According to DFT (r2SCAN), rubidium ozonide (RbO$_3$) (#4) has a ρ of 3.15 g cm⁻³, an energy relative to competing phases of 48 meV per atom and a cohesive energy E$_c$ of 2.98 eV atom⁻¹.